Computed values

Be$_{6}$S$_{5}$O (P31m), -0.8% (0001) biaxial strain by DFT-r2SCAN => lattice strain perpendicular to the (0001) planes 0.260 %
Ni$_{4}$CaO$_{8}$ (R$\bar{3}$m), +1.5% (0001) biaxial strain by DFT-r2SCAN => lattice strain perpendicular to the (0001) planes -1.004 %